First-principles data

Formula & Symmetry & Case & Method & Result \\
\hline
Sb1 Sn1 & P6/mmm & under 6 GPa & r²SCAN & wavenumber of the lowest-lying optical phonon at the Brillouin zone centre (negative if imaginary) 29.27 1/cm \\
Mo1 S2 Te2 W1 & P$\bar{6}$m2 & applied [11$\bar{2}$0]–[0001] shear of +1.5% & MACE-MPA-0+D3(BJ) (machine-learned potential) & wavenumber of the lowest-lying optical phonon at the Brillouin zone centre (negative if imaginary) 15.71 1/cm \\
Se1 Zn1 & P4/nmm & (001) biaxial strain, ε = -1.5% & PBEsol+D3(BJ)-ATM & wavenumber of the lowest-lying optical phonon at the Brillouin zone centre (negative if imaginary) 84.05 1/cm \\
In1 N1 & - & - & PBE+D3 & wavenumber of the lowest-lying optical phonon at the Brillouin zone centre (negative if imaginary) 74.45 1/cm \\
Ge1 Ni1 Pd1 Si1 & Pm & - & MACE-MPA-0 (machine-learned potential) & wavenumber of the lowest-lying optical phonon at the Brillouin zone centre (negative if imaginary) 87.09 1/cm \\
Ni1 S1 & P4$_2$/mmc & - & PBE & wavenumber of the lowest-lying optical phonon at the Brillouin zone centre (negative if imaginary) 171.5 1/cm \\
Mo1 Si6 W2 & C2/m & +1% (010) biaxial strain, out-of-plane dimension fixed & PBEsol & wavenumber of the lowest-lying optical phonon at the Brillouin zone centre (negative if imaginary) 125.1 1/cm \\
C1 Li1 & Immm & (010) biaxial strain, ε = +2% & PBEsol & wavenumber of the lowest-lying optical phonon at the Brillouin zone centre (negative if imaginary) 265.8 1/cm; mean electronic dielectric constant ε$_∞$ 3.347; mean long-wavelength refractive index 1.829 \\
wurtzite HgS & - & - & PBE+D3(BJ) & wavenumber of the lowest-lying optical phonon at the Brillouin zone centre (negative if imaginary) 21.63 1/cm \\
Ti3Ru5 & Im-3m & - & SevenNet-l3i5 (machine-learned potential) & wavenumber of the lowest-lying optical phonon at the Brillouin zone centre (negative if imaginary) 75.18 1/cm \\
Mg2 S1 Se5 Zn4 & P3m1 & - & MACE-MPA-0+D3(BJ) (machine-learned potential) & wavenumber of the lowest-lying optical phonon at the Brillouin zone centre (negative if imaginary) 29.31 1/cm \\
Cr3 Mo1 N2 & Imm2 & - & MACE-MPA-0 (machine-learned potential) & wavenumber of the lowest-lying optical phonon at the Brillouin zone centre (negative if imaginary) 94.50 1/cm \\